Compound	Case	Method	ΔE_sub [eV]
famatinite-type Cu3AsSe4	substitutional Fe impurity at the As site, 1 out of 4	MACE-MPA-0 (machine-learned potential)	-0.23
kesterite BeCu2SnSe4	substitutional Ga impurity at the Sn site, 1 out of 4	SG4	-0.43